Computed values

Nb5TiC6 (C2/m), neutral C vacancy (site 2 of 2), 36-atom cell, from the pure elements
functional: PET-MAD-S 1.6 (machine-learned potential)
formation energy: 0.44 eV

Ga₄Al₂BP₇ (R3m), gallium-site tin (site 4 of 4), 1 out of 16
functional: r²SCAN
lattice constant a: 3.797 Å
lattice constant c: 65.00 Å
mean distance from the doped site to its 4 nearest neighbours: 2.478 Å
change in volume per atom: 0.911 %

SrPd2AsP3 (Imm2)
functional: MACE-MPA-0 (machine-learned potential)
volume: 21.0 Å³/atom

ordered SnS₁.₆Se₀.₄ (C2/m), nanosheet, 1 layer thick
functional: HSE12+SOC
ionization potential: 6.93 eV

CsCaSbBr₆(112̄0) surface (P312), 14.7 Å thick layer
functional: HSE
surface energy: 0.13 J/m2

VNi₈ (I4/mmm)
functional: MEAM (force field)
bulk modulus: 190 GPa

LiAgMn2Zr2S8 (Imm2)
functional: BEEF-vdW
remark: not the ground state
magnetic moment: 0.57 μB/atom

RbKAu2 (Amm2)
functional: PET-MAD-S 1.6 (machine-learned potential)
volume: 34.1 Å³/atom

MgAs₂O₆ (P3̄1m), neutral arsenic self-interstitial, 27-atom host supercell
functional: HSE
calculated widest gap near the Fermi level: 1.669 eV
calculated gap between filled and empty levels: 0.000 eV

ThCr2Si2-type SrCo₂Si₂, neutral silicon-site vacancy, 25-atom simulation cell, with respect to the elemental phases
functional: HSE
remark: doubtful: it includes the strain energy of another functional's geometry
formation energy: 3.58 eV

ordered Mg₂Si₀.₂₅Sn₀.₇₅ (Pm3̄m), tin-site gallium, 1 out of 6
functional: r²SCAN
calculated gap between filled and empty levels: 0.000 eV

CaHI (P4/nmm), sheet, 2 layers
functional: rev-vdW-DF2
ionization potential: 6.55 eV